DFT results

1. B₂NAs (P4̄m2, no. 115), uniaxially strained by -1.5% along [001], zero transverse strain: GFN1-xTB (tight binding) energy relative to the unstrained cell 2.758 meV/atom, uniaxial stress, positive in tension -6.194 GPa
2. ordered Sn₀.₇₅Si₀.₂₅O₂ (R3̄, no. 148), ε_[112̄0] = +2%, uniaxial: vdW-DF-cx energy relative to the unstrained cell 3.775 meV/atom, uniaxial stress, positive in tension 5.658 GPa
3. Nb₆AsP₅ (C2, no. 5), ε_[100] = +2%, uniaxial: CHGNet 0.3.0 (machine-learned potential) energy relative to the unstrained cell 2.162 meV/atom, uniaxial stress, positive in tension 2.191 GPa
4. W₄Mo₃ (C2/m, no. 12), ε_[001] = -0.75%, uniaxial: EAM (force field) energy relative to the unstrained cell 1.038 meV/atom, uniaxial stress, positive in tension -2.802 GPa
5. ordered Cd₀.₅Zn₀.₅O (P3m1, no. 156), biaxially strained by +2.4% in the (0001) plane: PET-OMAD-S (machine-learned potential) energy relative to the unstrained cell 7.215 meV/atom, mean in-plane stress, positive in tension 3.211 GPa
6. GaBNAs (P6̄m2, no. 187), uniaxially strained by +2% along [112̄0], zero transverse strain: PBE+D3(BJ) energy relative to the unstrained cell 7.198 meV/atom, uniaxial stress, positive in tension 7.179 GPa
7. InGa₃Al₂N₆ (Cm, no. 8), biaxially strained by -3% in the (001) plane: LDA energy relative to the unstrained cell 23.87 meV/atom, mean in-plane stress, positive in tension -11.39 GPa
8. alpha-silicon nitride, ε_[0001] = +2.4%, uniaxial: GFN1-xTB (tight binding) energy relative to the unstrained cell 5.628 meV/atom, uniaxial stress, positive in tension 6.508 GPa
9. GaAl2N3 (Cmc21), -0.8% biaxial strain in the (001) plane: MACE-MPA-0 (machine-learned potential) energy relative to the unstrained cell 1.903 meV/atom, mean in-plane stress, positive in tension -3.513 GPa
10. TaNbC2 (R-3m), -1% biaxial strain in the (0001) plane: PET-OMat-S (machine-learned potential) energy relative to the unstrained cell 3.673 meV/atom, mean in-plane stress, positive in tension -5.280 GPa
11. InGa₅N₆ (P31m, no. 157), +2% equibiaxial strain in (101̄0), other strain components zero: PET-MAD-S 1.6+D3(BJ) (machine-learned potential) energy relative to the unstrained cell 12.68 meV/atom, mean in-plane stress, positive in tension 8.134 GPa
12. ordered Sn₁.₅Ge₀.₅SiN₄ (Pm, no. 6), biaxially strained by +1.2% in the (001) plane: MACE-MPA-0 (machine-learned potential) energy relative to the unstrained cell 2.573 meV/atom, mean in-plane stress, positive in tension 2.493 GPa
13. Ba3SrBi2 (Immm), -0.75% biaxial strain in the (010) plane: PET-OMat-S (machine-learned potential) energy relative to the unstrained cell 0.698 meV/atom, mean in-plane stress, positive in tension -0.334 GPa
14. germanium diselenide, sheet, in-plane strain: +0.8%, biaxial: r²SCAN energy relative to the unstrained cell 1.495 meV/atom, mean in-plane stress, positive in tension 0.835 N/m
15. FeAlF₅ (Immm, no. 71), ε_[010] = +1.5%, uniaxial: PET-OMat-S (machine-learned potential) energy relative to the unstrained cell 1.029 meV/atom, uniaxial stress, positive in tension 1.791 GPa
16. V2TaTiC4 (P2/c), -0.75% biaxial strain in the (100) plane: PET-OMAD-S (machine-learned potential) energy relative to the unstrained cell 1.829 meV/atom, mean in-plane stress, positive in tension -3.992 GPa